Relaxed structures from a DFT study of a Si vacancy near the interface of SiO2 on relaxed Si0.5Ge0.5(001)

They can include metastable forms and reference structures, such as a clean host or a free molecule. Learned potentials proposed many of the starting structures, and made any amorphous part.

A periodic cell (Ge47H4O72Si88, charge +2), relaxed in r2SCAN:
211
Lattice="11.1006 0 0 0 11.1006 0 0.0499 0.6202 30.3851" pbc="T T T"
O 10.47 5.497 0.126
H 2.63 8.444 0.058
O 5.125 8.915 0.19
O 5.498 0.403 0.292
Ge 1.676 7.357 0.539
Ge 6.92 1.61 0.642
Si 4.681 4.846 0.686
Si 6.657 6.281 0.742
O 0.538 0.246 0.789
Si 9.591 4.409 0.94
Si 10.272 10.41 0.912
Si 1.464 1.562 1.129
Si 5.801 8.283 1.662
Si 2.847 5.787 1.888
Si 8.425 0.295 2.006
Ge 5.48 3.036 2.006
Ge 0.063 8.501 2.007
Ge 11.077 3.054 2.18
Si 8.195 5.597 2.342
Ge 3.686 1.555 2.93
Si 6.928 9.889 3.119
Ge 4.213 7.226 3.23
Si 1.418 4.518 3.367
Ge 9.604 7.19 3.402
Ge 9.629 1.661 3.537
Si 6.849 4.222 3.606
Si 1.206 9.679 3.687
Ge 5.336 0.165 4.423
Si 2.738 3.032 4.638
Si 8.238 8.638 4.699
Ge 5.476 5.761 4.781
Ge 11.052 5.798 4.762
Si 2.889 8.555 4.763
Ge 11.053 0.192 4.859
Si 8.261 2.975 4.949
Ge 6.786 1.498 6.065
Ge 1.426 1.653 6.125
Si 4.052 4.364 6.106
Ge 1.371 7.192 6.135
Ge 6.941 7.177 6.115
Si 4.154 9.975 6.104
Si 9.672 4.4 6.183
Si 9.578 9.911 6.179
Si 2.763 0.204 7.494
Si 8.205 0.17 7.51
Ge 5.484 3.005 7.485
Ge 11.084 3.021 7.531
Si 2.718 5.722 7.509
Si 8.296 5.765 7.518
Ge 5.538 8.601 7.506
Ge 11.056 8.594 7.54
Ge 4.097 1.601 8.914
Ge 9.625 1.587 8.863
Si 1.368 4.384 8.919
Si 6.929 4.368 8.868
Ge 9.647 7.146 8.926
Ge 4.095 7.153 8.856
Si 6.919 9.922 8.936
Si 1.396 9.954 8.898
Si 2.746 3.024 10.284
Si 8.302 3.011 10.254
Ge 5.51 5.732 10.252
Ge 11.053 5.714 10.305
Si 2.743 8.554 10.269
Si 8.275 8.564 10.289
Ge 5.526 11.303 10.313
Ge 11.067 11.299 10.284
Si 9.644 9.913 11.638
Ge 1.391 1.632 11.688
Ge 6.967 1.63 11.689
Si 9.644 4.336 11.677
Si 4.106 4.381 11.656
Ge 1.394 7.115 11.665
Ge 6.912 7.142 11.668
Si 4.118 9.904 11.655
Si 8.27 5.702 13.02
Ge 11.024 8.515 12.989
Si 2.792 11.292 13.019
Si 8.33 11.279 13.045
Ge 11.082 3.037 13.108
Ge 5.558 3.088 13.052
Si 2.735 5.682 13.071
Ge 5.49 8.54 13.08
Si 1.349 9.902 14.269
Ge 4.218 1.606 14.403
Ge 9.664 7.028 14.408
Si 6.99 9.879 14.399
Ge 9.669 1.595 14.465
Si 1.415 4.35 14.547
Si 6.904 4.48 14.505
Ge 4.038 7.111 14.466
Si 2.589 8.54 15.725
Si 8.294 3.06 15.785
Si 8.341 8.494 15.758
Ge 0.036 11.231 15.769
Ge 5.682 11.275 15.797
Si 2.778 2.884 15.866
Ge 11.124 5.77 15.952
Ge 5.486 5.864 15.954
Ge 3.725 10.273 16.849
Si 1.974 0.859 16.948
Si 10.155 9.413 16.953
Si 7.125 1.583 17.145
Si 0.809 7.768 17.11
Si 4.196 4.261 17.201
Ge 9.811 4.162 17.295
Si 6.923 7.342 17.272
H 10.805 3.083 17.744
O 8.359 0.936 18.047
O 7.648 6.212 18.176
O 3.273 5.067 18.336
O 6.352 8.449 18.35
H 3.925 9.89 18.309
Si 5.459 2.634 18.373
O 9.742 9.83 18.494
O 1.793 0.738 18.604
O 4.307 1.526 18.756
O 1.04 7.643 18.756
Si 8.797 5.459 19.023
Si 8.87 11.005 19.186
Si 2.881 1.52 19.521
O 0.869 5.148 19.463
O 2.239 2.98 19.606
Si 2.359 4.559 19.579
O 9.831 6.584 19.587
O 6.059 3.16 19.781
Si 0.33 6.634 19.812
Si 6.533 9.101 19.828
O 7.529 10.367 19.831
O 9.809 0.64 20.296
O 8.086 4.753 20.299
O 5.087 9.593 20.393
Si 6.638 4.246 20.808
O 5.565 5.453 20.897
O 7.115 8.015 20.902
O 3.163 0.959 20.992
O 2.972 4.983 21.003
O 3.821 7.417 21.148
O 0.684 6.974 21.346
Si 4.164 5.894 21.556
Si 4.305 8.88 21.629
Si 10.387 11.338 21.759
O 9.963 9.798 21.986
O 0.889 11.404 21.988
O 3.031 9.729 22.126
O 6.811 3.497 22.214
Si 2.481 11.255 22.201
Si 6.883 7.968 22.508
O 5.42 8.633 22.81
O 9.687 1.16 22.877
Si 0.52 6.744 22.932
O 6.994 6.44 23.026
O 4.189 5.709 23.167
O 7.996 8.776 23.334
Si 9.579 9.035 23.348
O 11.081 5.29 23.393
O 10.505 7.747 23.485
O 2.963 0.748 23.631
Si 6.465 3.066 23.717
O 1.935 6.967 23.681
O 4.993 2.421 23.837
O 7.491 1.906 24.17
Si 9.102 1.883 24.184
O 9.631 3.382 24.193
Si 3.18 6.187 24.34
Si 7.248 5.866 24.52
Si 3.995 1.454 24.642
Si 10.116 4.837 24.608
O 6.599 4.389 24.651
O 9.864 9.893 24.656
O 8.832 5.8 24.808
O 2.722 4.899 25.205
O 3.935 7.213 25.325
O 9.566 1.186 25.571
O 6.576 6.897 25.577
O 4.828 11.47 25.55
O 3.159 2.349 25.699
Si 10.199 10.844 25.869
O 10.904 4.785 26.029
O 0.712 10.969 26.02
Si 5.225 7.462 26.25
Si 3.199 3.838 26.313
O 5.293 9.054 26.528
Si 4.597 10.468 26.781
O 4.654 4.214 26.91
O 9.6 10.216 27.246
O 3.034 10.421 27.155
Si 1.556 11.003 27.389
O 2.265 3.857 27.621
Si 10.702 4.967 27.611
O 5.062 6.71 27.679
O 9.176 5.444 27.913
O 1.498 1.379 28.017
Si 5.192 5.15 28.105
O 0.565 6.168 28.163
O 5.277 10.997 28.222
O 6.724 4.665 28.32
O 11.016 3.578 28.443
O 0.842 10.012 28.455
Si 1.393 2.889 28.551
Si 10.342 9.767 28.602
Si 8.006 5.342 29.007
O 10.168 8.209 28.968
Si 0.156 7.085 29.44
O 4.404 4.999 29.518
H 7.327 2.413 29.562
O 7.497 6.764 29.655
O 9.761 10.695 29.797
Si 5.328 10.886 29.783
O 1.966 2.836 30.082
O 8.577 4.393 30.228

A periodic cell (Ge47H4O72Si88, charge +2), relaxed in r2SCAN:
211
Lattice="11.1006 0 0 0 11.1006 0 0.0499 0.6202 30.3851" pbc="T T T"
O 10.529 5.484 0.047
O 1.773 2.082 0.097
Ge 6.712 1.238 0.388
Ge 1.72 7.322 0.381
O 5.178 9.364 0.419
Si 4.762 4.846 0.644
Si 6.648 6.402 0.626
Si 9.563 4.47 0.854
Si 9.613 9.858 0.906
Si 2.638 1.008 1.066
Si 5.803 8.409 1.602
Ge 5.723 3.012 1.827
Si 2.894 5.783 1.798
O 1.655 11.03 1.817
Ge 0.072 8.398 1.889
Si 8.2 0.228 1.972
Ge 10.981 3.074 2.083
Si 8.201 5.715 2.252
Ge 4.017 1.757 2.982
Ge 4.226 7.267 3.135
Si 1.28 10.031 3.118
Si 1.483 4.435 3.214
Si 6.916 9.799 3.224
Ge 9.634 1.571 3.376
Ge 9.65 7.18 3.38
Si 6.947 4.247 3.475
Ge 5.392 0.178 4.437
Si 2.801 8.694 4.483
Si 2.783 3.043 4.6
Ge 11.065 0.142 4.703
Ge 11.096 5.727 4.673
Ge 5.483 5.755 4.659
Si 8.295 8.599 4.726
Si 8.312 2.982 4.837
Ge 6.865 1.497 6.004
Ge 1.427 1.613 6.005
Si 4.098 4.378 6.049
Ge 1.457 7.225 5.95
Si 4.109 9.95 5.987
Si 9.719 4.36 6.115
Ge 6.955 7.118 6.058
Si 9.661 9.915 6.116
Si 2.767 0.182 7.413
Ge 5.524 3.002 7.423
Si 2.745 5.764 7.407
Ge 11.104 8.544 7.448
Ge 5.524 8.584 7.404
Si 8.263 0.158 7.454
Ge 0.034 2.992 7.466
Si 8.317 5.723 7.466
Ge 4.117 1.578 8.835
Ge 9.665 1.577 8.82
Si 6.957 4.343 8.835
Si 1.414 4.389 8.833
Ge 4.119 7.149 8.807
Si 1.425 9.922 8.835
Si 6.93 9.906 8.844
Ge 9.682 7.125 8.853
Si 2.773 3.019 10.217
Si 8.329 2.987 10.224
Ge 5.527 5.723 10.211
Ge 11.082 5.693 10.249
Si 2.769 8.541 10.232
Si 8.286 8.545 10.219
Ge 11.094 11.268 10.235
Ge 5.543 11.278 10.252
Ge 1.422 1.617 11.639
Si 9.672 4.322 11.641
Si 4.124 4.363 11.619
Ge 1.412 7.098 11.631
Ge 6.934 7.132 11.631
Si 4.139 9.894 11.622
Si 9.657 9.889 11.592
Ge 6.983 1.602 11.651
Ge 5.575 3.069 13.023
Si 8.292 5.688 12.991
Ge 11.035 8.495 12.966
Si 2.807 11.273 12.994
Si 8.346 11.254 13.019
Ge 11.103 3.014 13.076
Si 2.752 5.665 13.05
Ge 5.507 8.528 13.061
Si 1.362 9.884 14.256
Ge 4.227 1.593 14.384
Ge 9.686 1.575 14.448
Ge 9.671 7.013 14.401
Si 7.003 9.868 14.393
Si 1.42 4.336 14.534
Si 6.924 4.466 14.481
Ge 4.053 7.097 14.459
Si 2.59 8.518 15.729
Si 8.307 3.046 15.774
Si 8.341 8.473 15.765
Ge 0.051 11.209 15.768
Ge 5.692 11.275 15.793
Si 2.786 2.87 15.853
Ge 5.512 5.848 15.95
Ge 11.125 5.75 15.959
Ge 3.738 10.256 16.843
Si 1.989 0.847 16.956
Si 10.157 9.394 16.954
Si 0.808 7.746 17.141
Si 7.131 1.589 17.157
Si 4.207 4.245 17.187
Ge 9.809 4.139 17.314
Si 6.937 7.324 17.314
H 10.809 3.055 17.739
O 8.369 0.923 18.035
O 7.672 6.187 18.204
O 3.314 5.084 18.324
H 3.951 9.868 18.301
Si 5.456 2.635 18.397
O 6.371 8.406 18.42
O 9.717 9.801 18.489
O 1.818 0.743 18.613
O 4.348 1.48 18.78
O 1.01 7.619 18.794
Si 8.787 5.41 19.078
Si 8.864 10.99 19.18
Si 2.915 1.51 19.538
O 0.909 5.119 19.451
O 2.322 2.989 19.588
Si 2.415 4.569 19.576
O 9.839 6.504 19.663
O 5.946 3.252 19.811
O 7.513 10.381 19.834
Si 0.341 6.579 19.856
Si 6.539 9.094 19.887
O 9.825 0.625 20.27
O 8.04 4.72 20.347
O 5.079 9.561 20.444
Si 6.582 4.26 20.885
O 3.155 0.976 21.026
O 3.006 5.004 21.003
O 7.156 8.072 21.003
O 5.574 5.512 21.072
O 3.804 7.44 21.34
O 0.721 6.861 21.4
Si 4.136 5.903 21.689
Si 4.316 8.918 21.733
Si 10.382 11.325 21.744
O 10.031 9.758 21.932
O 0.872 11.463 22.028
O 3.044 9.787 22.207
O 6.707 3.46 22.27
Si 2.468 11.307 22.259
Si 6.93 8.073 22.615
O 9.561 1.089 22.832
O 5.459 8.726 22.898
Si 0.492 6.68 22.99
O 7.06 6.556 23.159
O 4.058 5.639 23.293
Si 9.647 9.043 23.323
O 10.374 7.631 23.405
O 8.041 8.937 23.411
O 11.105 5.228 23.514
O 2.918 0.82 23.687
Si 6.398 3.094 23.807
O 1.859 6.99 23.805
O 4.927 2.475 24.029
Si 9.027 1.839 24.149
O 9.567 3.337 24.123
O 7.42 1.911 24.224
Si 3.113 6.221 24.483
Si 7.268 5.915 24.634
O 10.21 9.876 24.568
O 6.584 4.447 24.69
Si 10.094 4.732 24.674
Si 3.886 1.502 24.782
O 8.85 5.74 24.943
O 3.956 7.302 25.335
O 9.538 1.115 25.503
O 2.626 5.03 25.479
O 6.586 6.956 25.689
O 4.645 11.517 25.738
O 2.973 2.42 25.766
Si 10.277 10.834 25.829
O 10.869 4.492 26.094
O 0.734 11.088 26.197
Si 5.207 7.549 26.321
Si 3.107 3.855 26.481
O 5.246 9.124 26.695
O 4.629 4.171 26.932
Si 4.542 10.543 27.029
O 9.569 10.118 27.114
O 2.969 10.369 27.41
Si 1.521 11.024 27.602
Si 10.725 4.835 27.656
O 4.982 6.708 27.698
O 2.337 3.786 27.912
O 9.222 5.397 27.907
Si 5.185 5.149 28.077
O 0.621 6.067 28.069
O 6.735 4.714 28.23
O 1.506 1.364 28.298
O 5.229 11.162 28.387
Si 10.202 9.65 28.507
O 0.658 10.078 28.61
O 11.055 3.561 28.658
O 10.168 8.073 28.783
Si 1.421 2.855 28.863
Si 7.999 5.386 28.943
Si 0.198 7.022 29.307
O 4.442 4.954 29.509
H 7.566 2.341 29.58
O 7.508 6.833 29.554
O 9.365 10.403 29.709
Si 5.111 11.394 29.991
O 8.512 4.469 30.201
O 3.636 0.88 30.365
H 2.719 9.059 30.354

A periodic cell (Ge47H4O72Si88, charge +2), relaxed in r2SCAN:
211
Lattice="11.1006 0 0 0 11.1006 0 0.0499 0.6202 30.3851" pbc="T T T"
O 10.452 5.522 0.087
H 2.711 8.374 0.051
Ge 6.677 1.132 0.437
Ge 1.739 7.291 0.493
O 5.069 9.304 0.474
Si 4.723 4.762 0.635
Si 6.592 6.341 0.651
Si 2.264 0.972 0.769
Si 9.517 4.447 0.844
Si 10.461 10.432 0.937
O 0.802 0.206 0.972
Si 5.785 8.369 1.624
Ge 5.566 2.859 1.831
Si 2.897 5.711 1.841
Si 8.406 0.17 1.895
Ge 0.113 8.419 1.964
Ge 10.927 3.078 2.143
Si 8.123 5.624 2.28
Ge 3.753 1.554 2.897
Si 7.018 9.782 3.144
Ge 4.25 7.172 3.183
Si 1.47 4.389 3.251
Ge 9.581 1.558 3.432
Ge 9.626 7.125 3.35
Si 6.856 4.12 3.479
Si 1.184 9.554 3.708
Ge 5.37 11.182 4.364
Si 2.733 2.94 4.606
Ge 5.483 5.664 4.701
Ge 11.044 5.672 4.675
Si 2.922 8.472 4.732
Si 8.283 8.537 4.718
Ge 11.034 0.13 4.803
Si 8.26 2.935 4.884
Ge 6.806 1.424 6.005
Ge 1.421 1.567 6.085
Si 4.073 4.284 6.057
Si 9.686 4.314 6.142
Ge 1.388 7.088 6.066
Ge 6.954 7.062 6.075
Si 4.181 9.903 6.066
Si 9.606 9.839 6.17
Ge 5.505 2.936 7.447
Ge 11.1 2.946 7.503
Si 2.743 5.647 7.47
Si 8.312 5.684 7.496
Ge 5.561 8.518 7.465
Ge 11.078 8.5 7.506
Si 2.781 11.227 7.454
Si 8.216 11.206 7.48
Ge 9.637 1.523 8.841
Si 6.944 4.293 8.848
Ge 4.112 7.087 8.828
Ge 4.113 1.53 8.88
Si 1.385 4.319 8.887
Ge 9.662 7.075 8.903
Si 1.426 9.873 8.867
Si 6.933 9.851 8.904
Si 8.319 2.946 10.244
Ge 5.527 5.671 10.233
Si 2.769 2.965 10.255
Ge 11.075 5.651 10.288
Si 2.768 8.487 10.254
Si 8.293 8.504 10.268
Ge 5.543 11.234 10.29
Ge 11.085 11.225 10.252
Si 4.12 4.323 11.643
Si 4.135 9.849 11.644
Si 9.661 9.855 11.625
Ge 1.41 1.574 11.665
Ge 6.98 1.568 11.677
Si 9.661 4.28 11.666
Ge 1.41 7.059 11.655
Ge 6.927 7.089 11.654
Ge 5.576 3.036 13.046
Si 8.29 5.655 13.012
Ge 11.044 8.465 12.987
Si 2.812 11.241 13.01
Si 8.35 11.227 13.04
Ge 11.103 2.982 13.097
Si 2.754 5.631 13.066
Ge 5.511 8.493 13.078
Si 1.366 9.863 14.268
Ge 4.234 1.561 14.405
Ge 9.677 6.987 14.41
Si 7.005 9.84 14.405
Ge 9.686 1.551 14.467
Si 1.429 4.305 14.548
Si 6.922 4.44 14.501
Ge 4.053 7.068 14.465
Si 2.607 8.504 15.727
Si 8.314 3.027 15.787
Si 8.361 8.459 15.767
Ge 0.065 11.196 15.777
Ge 5.705 11.245 15.814
Si 2.799 2.846 15.872
Ge 0.039 5.731 15.958
Ge 5.51 5.833 15.957
Ge 3.744 10.234 16.86
Si 2 0.827 16.975
Si 10.171 9.387 16.963
Si 0.824 7.738 17.118
Si 7.147 1.567 17.17
Si 4.212 4.236 17.205
Ge 9.823 4.132 17.311
Si 6.942 7.321 17.292
H 10.819 3.053 17.755
O 8.396 0.932 18.057
O 7.659 6.176 18.184
O 3.29 5.071 18.32
H 3.946 9.84 18.316
Si 5.476 2.624 18.404
O 6.391 8.432 18.375
O 9.764 9.819 18.5
O 1.83 0.725 18.632
O 4.344 1.497 18.791
O 1.052 7.624 18.763
Si 8.807 5.434 19.044
Si 8.907 11.002 19.202
O 0.894 5.139 19.477
Si 2.912 1.52 19.552
O 2.285 2.988 19.587
Si 2.393 4.568 19.58
O 9.846 6.561 19.588
O 6.043 3.201 19.805
Si 0.343 6.62 19.83
Si 6.559 9.107 19.849
O 7.555 10.375 19.836
O 9.856 0.639 20.302
O 8.091 4.747 20.326
O 5.105 9.601 20.391
Si 6.63 4.276 20.843
O 5.584 5.506 20.934
O 7.144 8.048 20.943
O 3.174 1.009 21.043
O 3.009 5.001 20.998
O 3.828 7.448 21.185
O 0.684 6.969 21.363
Si 4.173 5.926 21.592
Si 4.316 8.917 21.644
Si 10.414 11.374 21.79
O 10.009 9.83 22.014
O 3.034 9.763 22.119
O 0.91 11.472 22.065
O 6.767 3.542 22.256
Si 2.509 11.295 22.261
Si 6.902 8.036 22.552
O 5.435 8.7 22.825
O 9.652 1.192 22.872
Si 0.519 6.77 22.957
O 7.005 6.517 23.088
O 4.167 5.736 23.203
O 11.092 5.318 23.434
O 8.013 8.865 23.366
Si 9.605 9.083 23.38
O 10.485 7.761 23.488
O 3.044 0.729 23.692
O 1.931 7.027 23.7
Si 6.44 3.136 23.775
O 4.965 2.509 23.931
Si 9.07 1.924 24.18
O 7.461 1.957 24.188
O 9.593 3.427 24.166
Si 3.179 6.262 24.381
Si 10.104 4.859 24.628
Si 7.253 5.946 24.587
Si 4.007 1.496 24.739
O 6.606 4.465 24.696
O 9.945 9.928 24.686
O 8.842 5.848 24.861
O 2.685 5.003 25.275
O 3.961 7.321 25.313
O 9.532 1.227 25.564
O 6.582 6.994 25.634
O 3.059 2.4 25.701
O 4.883 11.611 25.711
Si 10.219 10.917 25.889
O 10.897 4.738 26.046
O 0.719 11.123 26.056
Si 3.138 3.878 26.334
Si 5.217 7.582 26.291
O 5.285 9.16 26.65
O 4.621 4.223 26.876
Si 4.642 10.611 26.97
O 3.043 10.546 27.149
O 9.631 10.28 27.269
Si 1.576 11.09 27.421
Si 10.691 5.004 27.614
O 2.253 3.881 27.684
O 4.999 6.744 27.671
O 9.166 5.502 27.871
Si 5.164 5.178 28.047
O 0.538 6.24 28.114
O 1.425 1.423 28.153
O 6.705 4.715 28.219
O 0.906 9.987 28.406
O 5.2 11.127 28.43
O 11.012 3.672 28.533
Si 10.407 9.829 28.603
Si 1.374 2.95 28.652
Si 7.967 5.39 28.929
O 10.174 8.29 29.026
Si 0.149 7.124 29.416
O 4.398 4.976 29.469
H 7.341 2.34 29.561
O 7.46 6.809 29.586
O 9.975 10.834 29.799
Si 4.987 11.331 30.036
O 8.514 4.437 30.149
O 1.916 2.898 30.214
O 3.44 0.733 30.338

A periodic cell (Ge47H4O72Si88, charge +2), relaxed in r2SCAN:
211
Lattice="11.1006 0 0 0 11.1006 0 0.0499 0.6202 30.3851" pbc="T T T"
O 10.44 5.46 0.017
O 10.959 0.334 0.311
Ge 1.596 7.371 0.38
Ge 6.638 1.279 0.454
Si 6.693 6.274 0.496
Si 4.67 4.876 0.582
O 6.335 7.875 0.555
Si 9.859 10.277 0.707
Si 9.577 4.383 0.87
Si 1.028 1.236 0.993
Si 5.494 8.794 1.645
Ge 5.549 3.037 1.845
Si 2.808 5.839 1.784
Ge 0.027 8.613 1.858
O 1.875 0.248 2.044
Si 8.233 0.281 1.981
Ge 11.061 3.009 2.083
Si 8.208 5.702 2.192
Ge 4.088 7.386 3.12
Si 6.88 9.954 3.241
Si 1.291 10.18 3.163
Si 1.416 4.503 3.255
Ge 9.648 7.271 3.298
Ge 9.518 1.718 3.433
Ge 4.263 1.907 3.514
Si 6.864 4.351 3.507
Si 2.734 8.805 4.548
Ge 5.486 0.201 4.692
Ge 10.978 0.243 4.713
Si 2.686 3.168 4.745
Ge 11.067 5.836 4.667
Ge 5.417 5.883 4.653
Si 8.261 8.642 4.684
Si 8.239 3.082 4.876
Ge 1.379 7.317 5.993
Ge 1.343 1.659 6.078
Si 4.07 4.524 6.121
Si 9.678 4.472 6.124
Ge 6.92 7.209 6.068
Si 4.062 9.992 6.093
Si 9.602 9.979 6.114
Ge 6.887 1.651 6.179
Si 8.261 0.214 7.523
Si 2.713 0.254 7.481
Ge 5.461 3.106 7.509
Ge 11.065 3.083 7.498
Si 8.277 5.801 7.484
Si 2.679 5.871 7.461
Ge 5.497 8.63 7.467
Ge 11.045 8.633 7.481
Ge 9.65 1.643 8.878
Ge 4.062 1.657 8.893
Si 6.934 4.429 8.887
Si 1.364 4.46 8.869
Ge 4.09 7.21 8.867
Ge 9.634 7.2 8.885
Si 1.369 9.98 8.885
Si 6.899 9.971 8.894
Ge 5.507 0.245 10.289
Ge 11.066 0.232 10.292
Si 8.294 3.045 10.263
Si 2.72 3.089 10.264
Ge 5.493 5.781 10.262
Ge 11.034 5.76 10.28
Si 2.729 8.6 10.273
Si 8.251 8.604 10.262
Si 9.627 9.942 11.631
Ge 1.394 1.674 11.686
Ge 6.953 1.656 11.689
Si 4.095 4.413 11.66
Si 9.645 4.372 11.677
Ge 1.383 7.145 11.664
Ge 6.908 7.183 11.671
Si 4.11 9.948 11.656
Si 8.258 5.726 13.022
Ge 11.011 8.544 12.991
Si 2.782 11.326 13.028
Ge 5.543 3.113 13.06
Ge 11.074 3.062 13.117
Si 2.723 5.707 13.084
Ge 5.477 8.57 13.087
Si 8.317 11.301 13.053
Si 1.342 9.929 14.278
Ge 4.21 1.63 14.425
Ge 9.661 7.041 14.409
Si 6.982 9.895 14.414
Ge 9.665 1.615 14.48
Si 6.901 4.495 14.519
Ge 4.037 7.129 14.486
Si 1.41 4.365 14.571
Si 2.575 8.554 15.737
Si 8.284 3.07 15.812
Si 8.332 8.492 15.765
Ge 0.033 11.246 15.794
Ge 5.672 11.291 15.813
Si 2.772 2.898 15.905
Ge 11.104 5.776 15.97
Ge 5.486 5.87 15.986
Ge 3.719 10.28 16.867
Si 1.97 0.865 16.993
Si 10.146 9.412 16.95
Si 0.795 7.77 17.125
Si 7.122 1.583 17.176
Ge 9.794 4.173 17.337
Si 4.206 4.259 17.251
Si 6.94 7.337 17.309
H 10.8 3.093 17.759
O 8.353 0.912 18.061
O 7.657 6.222 18.244
H 3.934 9.884 18.322
Si 5.463 2.62 18.428
O 3.309 5.062 18.407
O 6.373 8.464 18.367
O 9.719 9.794 18.493
O 1.802 0.731 18.651
O 4.311 1.511 18.805
O 1.007 7.64 18.771
Si 8.783 5.443 19.104
Si 8.881 10.985 19.199
O 0.895 5.148 19.498
Si 2.887 1.509 19.579
O 2.25 2.972 19.646
Si 2.379 4.551 19.639
O 9.836 6.542 19.685
O 6.051 3.137 19.844
Si 0.342 6.626 19.855
Si 6.549 9.09 19.857
O 7.551 10.356 19.881
O 9.875 0.62 20.262
O 8.064 4.721 20.373
O 5.095 9.566 20.416
Si 6.629 4.189 20.908
O 7.114 7.98 20.917
O 5.564 5.398 21.029
O 3.167 0.964 21.059
O 2.972 4.954 21.077
O 3.842 7.38 21.204
O 0.749 6.983 21.374
Si 4.158 5.862 21.654
Si 4.318 8.854 21.657
Si 10.426 11.306 21.735
O 10.014 9.75 21.902
O 3.037 9.701 22.133
O 0.913 11.396 22.07
O 6.774 3.401 22.303
Si 2.514 11.232 22.271
Si 6.899 7.954 22.529
O 9.639 1.102 22.813
O 5.438 8.619 22.836
Si 0.566 6.767 22.962
O 7.033 6.441 23.082
O 4.148 5.699 23.27
O 8.017 8.804 23.304
Si 9.604 9.029 23.281
O 0.075 5.299 23.424
O 10.485 7.718 23.466
O 3.051 0.646 23.714
Si 6.505 3.011 23.843
O 1.952 7.057 23.752
O 9.672 3.375 24.012
Si 9.186 1.866 24.148
O 5.081 2.291 24.069
O 7.581 1.892 24.295
Si 3.181 6.268 24.443
O 9.931 9.943 24.536
Si 10.165 4.779 24.572
Si 7.298 5.863 24.575
O 6.637 4.387 24.707
Si 3.963 1.402 24.813
O 8.891 5.75 24.832
O 2.667 5.049 25.379
O 4.009 7.305 25.364
O 9.809 1.217 25.501
O 3.003 2.435 25.603
O 6.64 6.928 25.622
Si 10.274 10.807 25.805
O 4.617 11.495 25.948
O 10.938 4.559 25.986
O 0.773 10.735 26.074
Si 3.136 3.851 26.346
Si 5.289 7.49 26.325
O 5.333 9.06 26.759
O 4.646 4.13 26.859
O 9.519 10.183 27.105
Si 4.52 10.4 27.14
O 2.956 10.127 27.454
Si 1.51 10.836 27.503
Si 10.731 4.766 27.563
O 2.32 3.772 27.737
O 5.11 6.614 27.683
O 9.188 5.2 27.817
O 1.597 1.279 27.914
Si 5.207 5.04 28.056
O 0.564 6.005 28.081
O 6.715 4.481 28.268
O 11.051 3.408 28.437
Si 10.117 9.65 28.498
Si 1.43 2.727 28.573
O 0.591 10.072 28.6
O 5.112 10.903 28.642
O 10.116 8.049 28.683
Si 8.025 5.146 28.913
Si 0.111 6.999 29.28
H 7.209 2.348 29.488
O 4.395 4.902 29.464
O 7.535 6.605 29.471
O 9.268 10.345 29.695
O 1.917 2.51 30.131
O 8.581 4.286 30.194
Si 5.358 11.118 30.226
H 2.688 9.001 30.266
